First-principles data

At the PET-MAD-S 1.6 (machine-learned potential) level, RaSrBiAsO₆ in R3 shows a cell volume per atom of 14 Å3/atom.